Simulation summary

When the (110) surface of Li2ZnMn3O8 in P213 is calculated with r²SCAN (remark: may be polar), the surface energy σ is 1.50 J/m^2.